Calculated properties

We ran HSE06 on r2SCAN+rVV10 geometries on wurtzite-phase ZnO ((0001) film biaxially strained by +1%, P reversal in 48 f.u., lowest path found, path unconstrained) (remark: not checked against measurements) and found that its energy barrier for polarization reversal is 56.9 meV per formula unit.

We ran ωB97M-V//r2SCAN+rVV10 on the etch reaction InF3(s) + 3 C2H6(g) → In(C2H5)3(g) + 3 HF(g) of bulk crystalline InF3 (space group R-3c) (remark: only r2SCAN+rVV10 has a lab check's verdict) and found that its total reaction energy per atom removed is 6.21 eV.

When anatase TiO2 with 2 Bi for Ti and 1 O vacancy in 12 formula units (lowest arrangement found, stress-free, space group P1, the ideal anatase cell's axes a ≤ b) is calculated with GGA-PBEsol (remark: not checked against measurements; the anatase cell is partly reconstructed), the cell parameter a is 3.539 Å, the b-axis length is 3.667 Å, the lattice parameter c is 11.277 Å, the volume per formula unit is 36.47 Å³ and the maximum deviation of the cell angles from 90° is 4.5 deg.

We ran r2SCAN ΔSCF on r2SCAN+rVV10 geometries on a Cl atom (in Cl4Nb; bonded to Nb; one of 2 alike) of reacted NbCl5 (split into Cl4Nb (on Al and O) and Cl (on Al)) on pristine α-Al2O3(0001) (θ = 0.73 nm⁻²) (remark: its lab check passed, but had no case like this; other products may be lower) and found that its Cl 2p3/2 XPS binding energy referred to the vacuum level of the surface before adsorption and calibrated to a single measured peak is 203.58 eV.

When Rh (fcc) sigma-3 (112)[1-10] symmetric tilt grain boundary containing W (solute concentration at the boundary of 1 atom/0.71 nm²) is calculated with RPBE (remark: the same calculation in r2SCAN missed its lab check), the ΔE_seg for the most stable segregation site, bulk Rh substitutional reference (negative = attractive) is 0.06 eV.

We ran PBE0-D3(BJ)//ωB97X-D3(BJ) on cleavage of the CFBrI–I bond in gas-phase CFBrI2 (remark: not checked against measurements) and found that its bond dissociation energy at 0 K is 1.76 eV.

When the gas-phase reaction AlMe2(StBu) → AlMe2(SH) + Me2C=CH2 is calculated with PBE0-D3(BJ) (remark: not checked against measurements), the molar enthalpy of reaction, Δ_rH_m, at 298 K is 71.2 kJ/mol and the reaction entropy at 298 K and 1 bar is 185 J/(mol K).

We ran CCSD(T)//ωB97X-D3(BJ) on the gas-phase ion-pair formation e⁻ + iPr-fmd → (CH3)2CHNCHNC(CH3)2⁺ + H⁻ + e⁻ (parent molecule: the neutral radical of the N,N'-diisopropylformamidinato ligand) (remark: not checked against measurements) and found that its thermochemical threshold E_th(0 K) is 8.94 eV.

When a Si dangling bond (backed by two Si and one O) near the interface of HfO2/SiO2 on Si(001) (0.5 Å into the Si from interface 4, the lower (001) face of Si against SiO2, total charge +1, reaction: Si-H → bare Si + H in a nearby bond) is calculated with HISS + transition-state theory with a kT/h prefactor (remark: one path at one site in one model; the same calculation in HSE06 missed its lab check), the log10 k_r (s⁻¹, ZPE-corrected, T = 125 °C) is 0.3 and the log10 k_r (s⁻¹, ZPE-corrected, T = 400 °C) is 5.7.

We ran RPBE//rev-vdW-DF2 on the reaction SiBr* + H* → HBr* + Si* on Si-terminated tetragonal MoSi2(112) (remark: not checked against measurements; the surface itself rearranges) and found that its ΔE of reaction with adsorbates at infinite separation is 1.19 eV.

We ran HSE06 ΔSCF on r2SCAN+rVV10 geometries on a surface Si atom (bonded to 3 O, and to F of the adsorbate; 1.2 Å below the adsorbate-free surface's top heavy atom; one of 2 alike) beside reacted NF3 (split into FNO (with O from the slab, with no bond to the surface) and 2 × F (on Si)) on amorphous SiO2 surface at a coverage of 4.1 OH per nm² (θ = 0.69 nm⁻²) (remark: its lab check passed, but had no case like this; one small patch, and a learned potential made the glass; the surface is metastable, as it has a lower form; other products may be lower) and found that its Si 2p3/2 XPS binding energy referred to the vacuum level of the surface before adsorption and calibrated to a single measured peak is 109.26 eV and its ΔBE(Si 2p3/2) vs. the substrate peak is 0.34 eV.

When a substitutional fluorine atom in cubic diamond (C) (lowest formation energy configuration for each q) is calculated with r²SCAN, the P_min (q = 0), lowest principal value of the elastic dipole tensor P_ij (P > 0 for expansion) is 17.0 eV, the second-largest principal component of the elastic dipole tensor for charge state 0 (positive if the defect expands the lattice) is 17.0 eV and the largest principal value of the elastic dipole tensor in charge state 0 (positive for lattice expansion) is 25.4 eV.

When magnesium replacing zirconium in monoclinic O2Zr (space group P21/c) (charge -1, spin 1/2, about C1 symmetry, nucleus: O with 3 Zr at 2.05 to 2.20 Å, 2.71 Å from the atom with the most spin) is calculated with DD-PBE0 on HSE06 geometries (remark: this charge is never the stable one; the sign means little, as η is near 1), the electric quadrupole interaction constant eQV_zz/h of O-17 is -1.28 MHz.

When silver replacing cadmium in wurtzite CdSe is calculated with r2SCAN+rVV10 with HSE06 band edges + a polaron self-interaction correction (remark: spin-orbit coupling matters here, and is left out; less sure for a partly filled d or f shell; may be too deep; this method missed its lab check), the transition level ε(0/1-) measured from the VBM is 0.65 eV and the transition level ε(0/1-) measured down from the CBM is 0.94 eV.

When complex of one oxygen vacancy and 2 hydrogen atoms near the a-Al2O3/a-InGaZn4O7 interface (z = 2.2 Å into amorphous InGaZn4O7, with z = 0 at interface 1) is calculated with HSE (remark: one site in one model; the passivant doesn't stay bonded at the defect), the net spin moment, q = +4 is 0.00 μB.

When complex of one oxygen vacancy and 2 hydrogen atoms near the a-HfO2/a-In2O3 interface (z = 0.6 Å into amorphous In2O3, with z = 0 at interface 1) is calculated with HISS (remark: one site in one model; a lower structure may be missing; the passivant doesn't stay bonded at the defect; not checked against measurements), the energy released on binding 2 free H atoms at constant charge +2 is 6.18 eV.

We ran LAK on r2SCAN geometries on an O atom (neighbours Ga at 1.99 Å (which has 5 O), Ga at 2.15 Å (6 O), In at 2.22 Å (6 O), In at 2.28 Å (5 O); 2.72 Å from the defect) at an O vacancy (charge +1; the missing O was bonded to 3 In and 1 Zn; nearest metals In at 2.1 Å, Zn at 2.2 Å, In at 2.6 Å, In at 3.1 Å and In at 3.3 Å) in amorphous phase of InGaZnO4 (3 K/ps quench) (remark: not checked against measurements; a learned potential made the glass; it may ionize in a larger cell; this form is never the stable one in HSE06) and found that its ¹⁷O a_iso is -58.6 MHz, its smallest-magnitude principal value of the ¹⁷O hyperfine tensor is -53.2 MHz, its principal ¹⁷O HFCC (middle in magnitude) is -53.4 MHz and its largest-magnitude ¹⁷O A-tensor principal component is -69.3 MHz.

When the Σ33 (441)[1-10] symmetric tilt grain boundary in fcc Au is calculated with LAK + Landauer transport (remark: the same calculation in r2SCAN missed its lab check), the specific resistance is 0.179 fΩ m², the average reflection probability R is 13.8 % and the Landauer conductance per unit area is 0.7729 ×10¹⁵ S/m².

We ran HSE06 (relaxed in HSE06) on Cl on O's site in amorphous In-Ga-Zn oxide (In:Ga:Zn = 1:3:2) (at an O site originally bonded to Ga at 1.89 Å, Zn at 1.99 Å, Zn at 1.99 Å, Zn at 2.00 Å, Fermi level at the conduction band minimum, against ½Cl2 and ½O2) (remark: a learned potential made the glass; not checked against measurements; one site in one model; the ion has left its site, so it's more like an interstitial near a neutral vacancy; includes a lasting rearrangement of the glass) and found that its energy of formation for charge state -1 is 3.46 eV.

When potassium replacing carbon in beta-CSi is calculated with HSE, the nearest-neighbor K-Si distance (charge state +4) is 2.57 Å, the displacement of K from the lattice site in charge state +4 is 0.05 Å, the nearest-neighbor K-Si distance (charge state +3) is 2.59 Å, the displacement of K from the lattice site in charge state +3 is 0.07 Å, the nearest-neighbor K-Si distance (charge state +2) is 2.61 Å and the displacement of K from the lattice site in charge state +2 is 0.07 Å.

When Ag on Si's site in diamond cubic Si (space group Fd-3m) (charge -2, spin 1/2, about C1 symmetry, nucleus: Si with 4 Si at 2.36 to 2.37 Å, 5.84 Å from the atom with the most spin) is calculated with PBEsol on HSE06 geometries (remark: rough, as it's sensitive to the k-mesh; the isotropic part lacks core polarization), the isotropic hyperfine interaction with the ²⁹Si nucleus is -12.0 MHz and the anisotropic ²⁹Si hyperfine constant b (A∥ = a + 2b) is -2.82 MHz.

When GaN (wurtzite), Ca content 8.33% and Si content 8.33% of cation sites ((0001) layer biaxially strained by +2%, one quasi-random Ga40Ca4Si4N48 structure, one polar domain) is calculated with r²SCAN (remark: the same calculation in r2SCAN+rVV10 missed its lab check), the substrate-clamped piezoelectric constant d33,f in the out-of-plane direction is 3.48 pm/V.

We ran PBE0-D3(BJ) on the gas-phase reaction Ru(acac)3 → Ru(acac)2 + acac (acac: acetylacetonato) (remark: not checked against measurements) and found that its bond dissociation enthalpy (BDE) at 298 K is 303.6 kJ/mol and its reaction entropy at 298 K and 1 bar is 223 J/(mol K).

When B segregant at the Ti-terminated Mo(110)/TiN(111) coincidence interface (one impurity atom per 0.98 nm², near-coincidence match of 14:13 surface cells, in-plane rotation 0.8°, misfit accommodated by straining TiN 0.2% and -2.7%) is calculated with r²SCAN (remark: not checked against measurements; an idealized interface, with no sites tried inside the TiN), the ΔE_FS of an interstitial solute, bulk Mo site to TiN fracture surface (negative if bound) is -1.08 eV.

We ran rev-vdW-DF2 on F adlayer on PtSi(011) with Si termination, indexed with b < a < c (surface cell area 1.58 nm²) (remark: the surface itself rearranges; at best metastable in rev-vdW-DF2; may be far too high, as forms that rebuild the surface were set aside) and found that its eΦ at an adsorbate coverage of 11.4 per nm² is 6.82 eV and its average net Bader charge on each adsorbate at 11.4 nm^-2 is -0.81 e.

We ran r2SCAN+rVV10 on Pd substitutional at the W site of freestanding single-layer 2H-WS2 (remark: such values missed their lab check) and found that its transition level ε(1+/0) measured from the VBM is 0.32 eV, its transition level ε(1+/0) measured down from the CBM is 1.66 eV, its position of the +1/0 defect transition level relative to E_vac is -5.64 eV, its transition level ε(0/1-) measured from the VBM is 1.43 eV, its transition level ε(0/1-) measured down from the CBM is 0.54 eV and its position of the 0/-1 defect transition level relative to E_vac is -4.52 eV.

When the reaction O-H* + MoO2Cl2 → O-MoO2Cl* + HCl at a full inhibitor layer of ethanol (bound by EtOH + OH* → C2H5O* + H2O; 4.7 per nm²), less one molecule per cell, on amorphous Ta2O5 with 4.7 OH per nm² (1.27 nm² cell, gas at 10 Pa) is calculated with transition-state theory on ωB97M-V//r2SCAN+rVV10 (remark: not checked against measurements; from a constrained structure, not a true saddle; one patch of a glass that a learned potential made; the products lie above the transition state; the slab has a lower form; with estimated vibrations), the log10 of the site-normalized net reaction rate in s⁻¹ at 250 °C, with competing channels neglected is 2.3, the log10 of the site-normalized net reaction rate in s⁻¹ at 400 °C, with competing channels neglected is 2.1 and the log10 of the site-normalized net reaction rate in s⁻¹ at 550 °C, with competing channels neglected is 1.8.

When a C atom (bonded to 2 H and 2 C) of intact adsorbed EtCOOH on bare NiAl(110) (coverage 1.08 per nm²) is calculated with PBEsol ΔSCF on r2SCAN+rVV10 geometries (remark: its lab check passed, but had no case like this; the hole is probably overscreened in this small cell; a charge-transfer final state, so the main line may lie higher), the C 1s binding energy (referenced to the Fermi level, calibrated to one measured line) is 286.33 eV.

When a Ga atom (neighbours O at 1.81, 1.83 and 1.87 Å; nearest metal In at 3.02 Å; 1.81 Å from the defect) with the most spin in its sphere at an O vacancy (charge +1; the missing O was bonded to 2 In, 1 Ga and 1 Zn; nearest metals Ga at 1.8 Å, In at 2.0 Å, Zn at 2.4 Å, In at 2.7 Å and In at 3.6 Å) in amorphous In-Ga-Zn oxide (In:Ga:Zn = 5:1:6) is calculated with HSE06 on r2SCAN geometries (remark: not checked against measurements; a learned potential made the glass; this method's Ga and In couplings were 30 to 70% too small in two measured radicals; the isotropic part lacks core polarization; this form is never the stable one in HSE06), the ⁶⁹Ga Fermi-contact hyperfine constant is 1148 MHz, the gallium-69 principal hyperfine value of least magnitude is 1081 MHz, the ⁶⁹Ga hyperfine principal value (intermediate in magnitude) is 1084 MHz and the principal value of A(⁶⁹Ga) with the largest magnitude is 1279 MHz.

We ran ωB97M-V//ωB97X-D3(BJ) on the gas-phase dissociative electron attachment e⁻ + SiH2(OMe2) → SiH(OMe2) + H⁻ (remark: not checked against measurements) and found that its thermochemical threshold E_th(0 K) is 2.60 eV.

We ran rev-vdW-DF2 on a 3-atom Au cluster on bare monoclinic HfO2(-111) (lowest form found, unreacted with the surface) (remark: the same calculation in r2SCAN+rVV10 missed its lab check) and found that its cluster binding energy per atom vs. separated adatoms on the surface (positive = bound) is 0.92 eV, its energy to remove one atom from the cluster as an isolated adatom is 0.55 eV, its energy per metal atom referenced to the bulk phase of the metal is 1.31 eV and its binding energy per atom relative to free atoms (positive = bound) is 2.06 eV.

When cubic zinc-blende AlN with 4.17% of the cations substituted by Yb (zero pressure, one Al46Yb2N48 SQS) is calculated with GGA-PBEsol (remark: not checked against measurements), the energy above the wurtzite phase is 50.9 meV per formula unit.